First-principles data

crystal	system	functional	remark	O–H distance in the transition state, breaking bond [angstrom]	TS imaginary mode frequency with a frozen slab (absolute value) [cm⁻¹]	q_Bader(ads) at the TS [e]	change in forward activation energy on including zero-point energy [eV]
the reaction CHOH* → HCO* + H* on Si-terminated ZrSi2(021) (axes c < a < b)	-	rev-vdW-DF2	-	1.29	1286	-1.38	-0.21
dissociation of adsorbed H2O into adsorbed OH and H on CH2CHCH2-precovered Ir(111) (2.9 CH2CHCH2 per nm²)	1.03 nm² surface supercell	rev-vdW-DF2	-	1.40	1094	-0.22	-0.12
splitting of surface-bound CH3OH into surface-bound CH3O and one hydrogen adatom on rhodium (211) precovered with methylcyclopentadienyl at an areal density of 1.7 nm⁻²	1.78 nm² surface supercell	rev-vdW-DF2	the layer has a lower arrangement that the search missed	1.37	1229	-0.27	-0.22